First-principles data

Task: estimate the r2SCAN meta-GGA result for the (110) surface of Ag2Cu (P4/nmm) (8.0 Å film).
Answer: electronic DOS in a window of about ±0.2 eV centered on the Fermi energy 0.284 states/eV per atom

Task: estimate the HSE06 hybrid DFT result for a substitutional As impurity at the O site in tetragonal BaCu2O2 (I41/amd, tetragonal) (1 in every 12 substituted).
Answer: calculated highest occupied to lowest unoccupied eigenvalue gap 1.028 eV, net magnetic moment of the simulation cell (spin only) 1 Bohr magnetons and largest local magnetic moment (spin contribution) 0.232 Bohr magnetons

Task: estimate the SevenNet-l3i5 (machine-learned potential) result for Ti2MnCo6As6 (R-3).
Answer: atomic volume 14.4 Å^3/atom

Task: estimate the PET-OMat-S (machine-learned potential) result for monoclinic TaTi7N4 (C2/m, monoclinic) (long dopant–dopant distance).
Answer: binding energy E_b of the defect pair (negative for attraction) 0.051 eV

Task: estimate the GAM result for tetragonal V5MnSi2 (P-4m2, tetragonal) (remark: doubtful: the average over energy may be far from the value at the Fermi level itself, and can even change the other way).
Answer: electronic DOS in a window of about ±0.4 eV centered on the Fermi energy 0.874 states/eV per atom

Q: What does GGA-PBEsol give for a substitutional Cl impurity at the C site (site 2 of 2) in monoclinic HfNb2Ti3C6 (C2/m, monoclinic) (1 in every 18 substituted) (remark: doubtful)?
A: The substitution energy E_sub is 1.08 eV.

Q: What does r2SCAN meta-GGA give for orthorhombic PdNi5Te4Se4 (Imm2, orthorhombic)?
A: The average distance from Te to its 4 nearest neighbors is 2.549 Å.

Task: estimate the HSE06 hybrid DFT result for orthorhombic ordered Sn0.375Si0.625 (Fmm2, orthorhombic).
Answer: calculated largest gap near E_F 0.556 eV and calculated highest occupied to lowest unoccupied eigenvalue gap 0.556 eV